## ordered Mg₀.₂₅Zn₀.₇₅Te₀.₀₆₂₅S₀.₉₃₇₅ (#160)
evGW0 results
calculated bandgap energy: 3.93 eV

## Cs2Sr3Cl8 (C2/m)
r²SCAN+rVV10 results
calculated bandgap energy: 5.73 eV

## Sr₂AgO₃ (#71)
r²SCANh results
calculated bandgap energy: 0.78 eV

## Ca₅(AsO₄)₃Cl (#173)
DD-r²SCANH with spin-orbit coupling results
calculated bandgap energy: 7.20 eV

## ordered Hf₀.₁₂₅Ti₀.₈₇₅N (#225)
r²SCAN results
calculated bandgap energy: 0.00 eV

## KBaBiO₄ (#129)
HSE06 results
calculated bandgap energy: 2.42 eV

## ordered CuTe₀.₂₅S₀.₇₅ (#156)
r²SCAN results
calculated bandgap energy: 0.00 eV

## RuZn₈Ge₇As₁₂P₄ (#1)
HSE06 results
calculated bandgap energy: 1.01 eV